## Co (0001), bare, reaction [C2H3O2]* + MoO2Cl2 → Cl* + [C2H3O2]MoO2Cl* at a full inhibitor layer of acetic acid (bound by AcOH → C2H3O2* + ½ H2; 6.8 per nm²), supercell area 1.47 nm², p_gas = 10 Pa
transition-state theory on r2SCAN+rVV10 results
remark: not checked against measurements; no saddle was found; the adsorbed precursor is ionized, so this holds only at about one per cell; the products lie above the transition state; with estimated vibrations
log10(r_fwd / s⁻¹) per site at 400 °C, reverse reaction neglected: 2.9

## W(110), with half a layer of O in threefold hollows (2×1), reaction HfCl4 → HfCl3* + Cl*, 1.13 nm² cell, gas at 10 Pa
transition-state theory on optB88-vdW//r2SCAN+rVV10 results
remark: r2SCAN+rVV10 missed its lab check on sticking probabilities; no saddle was found
log10(r_fwd / s⁻¹) per site at 250 °C, reverse reaction neglected: 4.1